Computed values

According to HSE06 hybrid DFT, Au on Zr's site in monoclinic ZrO2 (P21/c) (charge -2, spin 1/2, about C1 symmetry, nucleus: O with 2 Zr at 2.00 to 2.09 Å and 1 Au at 2.08 Å, 2.08 Å from the atom with the most spin) has an isotropic ¹⁷O hyperfine coupling a of -72.4 MHz, an axial ¹⁷O hyperfine coupling b (A∥ = a + 2b) of -17.6 MHz, a quadrupole coupling eQVzz/h of ¹⁷O of -3.64 MHz, a field-gradient asymmetry η of 0.21, a net spin on the atom (in its Voronoi cell) of 0.109 electrons and a net s spin on the atom (in its PAW sphere) of 0.009 electrons.
According to HSE06 hybrid DFT, the Al_Zr-Si_Hf complex in ordered Hf0.5Zr0.5O2 (Pc) (polar orthorhombic phase, Hf and Zr in alternate (001) planes, charge 0, spin 1/2, about C1 symmetry, nucleus: O with 1 Si at 1.86 Å, 1 Hf at 2.10 Å and 1 Zr at 2.25 Å, 2.23 Å from the atom with the most spin) (remark: a lower, rearranged state exists) has an isotropic ¹⁷O hyperfine coupling a of -49.5 MHz, an axial ¹⁷O hyperfine coupling b (A∥ = a + 2b) of -39.6 MHz, a quadrupole coupling eQVzz/h of ¹⁷O of -3.06 MHz, a field-gradient asymmetry η of 0.54, a net spin on the atom (in its Voronoi cell) of 0.233 electrons and a net s spin on the atom (in its PAW sphere) of 0.008 electrons.
According to HSE06 hybrid DFT, the Ca_Al-La_Al complex in alpha-Al2O3 (charge 0, spin 1/2, about C1 symmetry, nucleus: O with 3 Al at 1.86 to 1.96 Å and 1 Ca at 2.47 Å, with the most spin) has an isotropic ¹⁷O hyperfine coupling a of -61.7 MHz, an axial ¹⁷O hyperfine coupling b (A∥ = a + 2b) of -78.7 MHz, a quadrupole coupling eQVzz/h of ¹⁷O of -7.17 MHz, a field-gradient asymmetry η of 0.32, a net spin on the atom (in its Voronoi cell) of 0.479 electrons and a net s spin on the atom (in its PAW sphere) of 0.011 electrons.
At the r2SCAN on HSE06 geometries level, the S_O-Y_Hf complex in m-HfO2 (charge 0, spin 1/2, on the O site with 3 Hf at a mean 2.08 Å, about C1 symmetry, nucleus: O with 3 Hf at 2.11 to 2.24 Å and 1 Y at 2.32 Å, 2.92 Å from the atom with the most spin) (remark: this charge is never the stable one; in a test radical the isotropic part was over 25% off the all-electron value) shows an isotropic ¹⁷O hyperfine coupling a of -14.9 MHz and an axial ¹⁷O hyperfine coupling b (A∥ = a + 2b) of -6.33 MHz.